{"formula": "amorphous indium gallium zinc oxide with an atomic ratio of In:Ga:Zn = 2:3:1", "case": "Zn atom (bonded to 4 O; 3.68 Å from the defect) at an O vacancy (charge +2; the missing O was bonded to 1 In and 2 Ga; nearest metals Ga at 2.2 Å, In at 2.3 Å, Ga at 2.4 Å, Ga at 3.4 Å and Zn at 3.5 Å)", "xc": "HSE06 on r²SCAN geometries", "remark": "such values missed their lab check; a learned potential made the glass", "⁶⁷Zn quadrupole coupling constant (C_Q) [MHz]": -24.1}
{"formula": "amorphous In-Ga-Zn oxide (In:Ga:Zn = 1:1:2)", "case": "Zn atom (bonded to 4 O at 1.95 to 2.17 Å), defect-free, quenched sample 6", "xc": "r²SCAN with semicore states", "remark": "such values missed their lab check; a learned potential made the glass", "⁶⁷Zn quadrupole coupling constant (C_Q) [MHz]": 31.7}
{"formula": "amorphous indium gallium zinc oxide with an atomic ratio of In:Ga:Zn = 3:2:1", "case": "Zn atom (bonded to 4 O at 1.94 to 2.14 Å), no defects, quench #1", "xc": "r²SCAN with semicore states", "remark": "such values missed their lab check; a learned potential made the glass", "⁶⁷Zn quadrupole coupling constant (C_Q) [MHz]": 32.1}
{"formula": "amorphous indium gallium zinc oxide with an atomic ratio of In:Ga:Zn = 10:1:1", "case": "Zn atom (bonded to 4 O; 2.62 Å from the defect) at interstitial H (charge -1; as a hydroxyl; nearest metals Ga at 2.4 Å, In at 2.4 Å, Zn at 2.6 Å, In at 2.8 Å and In at 3.1 Å)", "xc": "DFT (r2SCAN)", "remark": "such values missed their lab check; a learned potential made the glass; metals trap two of the electrons, and in HSE06 such forms are almost never as stable as charge +1; includes a lasting rearrangement of the glass", "⁶⁷Zn quadrupole coupling constant (C_Q) [MHz]": 10.5, "EFG tensor asymmetry": 0.35}